First-principles data

With r2SCAN meta-GGA, we obtain for YbHCl (space group P4/nmm) (at 300 K) a median speed (heat carriers along the worst direction) of 1.4 km/s and a median lifetime (heat carriers along the worst direction) of 13 ps.

Calculations on SmBr₃ (space group Cmcm, no. 63) (at 600 K) with r2SCAN+rVV10 yield a median speed (heat carriers along the best direction) of 1.6 km/s and a median lifetime (heat carriers along the best direction) of 4.0 ps.